Calculated properties

Within hybrid DFT (HSE06), cubic Laves phase ZrCo2 is found to have a frequency of the lowest Γ-point optical mode (negative values denote imaginary frequencies) of 88.90 1/cm. CrC (Fm-3m) (-3% (001) biaxial strain) was studied in DFT (PBEsol), where its frequency of the lowest Γ-point optical mode (negative values denote imaginary frequencies) equals 413.4 1/cm. Sr4CaO5 (I4/m) was studied in PBEsol+D3, where its frequency of the lowest Γ-point optical mode (negative values denote imaginary frequencies) equals 141.8 1/cm. DyMnSb2 (P4/nmm) was studied in PET-OMat-S (machine-learned potential), where its frequency of the lowest Γ-point optical mode (negative values denote imaginary frequencies) equals 56.17 1/cm. Rh7Cd (Fm-3m) was studied in DFT (PBEsol), where its frequency of the lowest Γ-point optical mode (negative values denote imaginary frequencies) equals 90.31 1/cm. Within DFT (PBEsol), BaSrNi2Rh4In8 (P2/m) is found to have a frequency of the lowest Γ-point optical mode (negative values denote imaginary frequencies) of 48.49 1/cm. Within MACE-MPA-0 (machine-learned potential), Nb3TaO8 (Pmmm) is found to have a frequency of the lowest Γ-point optical mode (negative values denote imaginary frequencies) of 51.97 1/cm. Ru6Al5Ge (Cmmm) was studied in PET-MAD-S 1.6 (machine-learned potential), where its frequency of the lowest Γ-point optical mode (negative values denote imaginary frequencies) equals 131.1 1/cm. Within PET-MAD-S 1.6+D3(BJ) (machine-learned potential), Sc5C3N (P63mc) is found to have a frequency of the lowest Γ-point optical mode (negative values denote imaginary frequencies) of 62.19 1/cm. Within rVV10, C10H10Cl4N2Pt (C2/m) (at 1.5 GPa) is found to have a frequency of the lowest Γ-point optical mode (negative values denote imaginary frequencies) of 53.35 1/cm. KMn3O6 (C2/m) was studied in CHGNet 0.3.0 (machine-learned potential), where its frequency of the lowest Γ-point optical mode (negative values denote imaginary frequencies) equals 62.68 1/cm. Within MACE-MPA-0 (machine-learned potential), Ba2SrRuSe6 (R-3) is found to have a frequency of the lowest Γ-point optical mode (negative values denote imaginary frequencies) of 47.33 1/cm. Within MACE-MPA-0 (machine-learned potential), VCrGaC (P-3m1) is found to have a frequency of the lowest Γ-point optical mode (negative values denote imaginary frequencies) of 79.34 1/cm. Within MACE-MPA-0 (machine-learned potential), Ca2NbO4 (I4/mmm) is found to have a frequency of the lowest Γ-point optical mode (negative values denote imaginary frequencies) of -102.3 1/cm. La2AlInO6 (R-3) was studied in DFT (PBEsol), where its frequency of the lowest Γ-point optical mode (negative values denote imaginary frequencies) equals 39.66 1/cm, its strong-absorption onset (α = 10 μm⁻¹) equals 4.712 eV, its reflectivity at 589 nm equals 15.26 %, its refractive index at 589 nm equals 2.282, its extinction coefficient at 589 nm equals 0.000 and its refractive index at 193 nm equals 2.531. ZrVSb (I4/mmm) was studied in DFT (PBEsol), where its frequency of the lowest Γ-point optical mode (negative values denote imaginary frequencies) equals 94.09 1/cm.